Calculated properties

## mercurous fluoride in I4/mmm
r2SCAN+rVV10 results
average Bader charge of Hg: 0.71 e
average Bader charge of F: -0.71 e